crystal & case & theory & remark & pre-reaction adsorption energy (negative = favorable) [eV] & product energy relative to the separated reactants [eV] \\
\hline
amorphous SiO$_2$ surface with 4.1 fluorine atoms per square nanometer & etch step (*O)2SiF2 + COF2(g) → (*O)SiF3 + *OCOF (COF2 breaking the Si-O back bond; once the site has reacted with 1 HF), Si site with initial bond lengths Si-F 1.56, 1.57 Å and Si-O 1.60, 1.60 Å, breaking the 1.60 Å bond, 1.45 nm² cell & HSE06-D3(BJ)//r2SCAN+rVV10 with a ωB97M-V cluster correction & not checked against measurements; one patch of a glass that a learned potential made; one site of one small amorphous model; the surface is metastable, as it has a lower form & -0.36 & -0.54 \\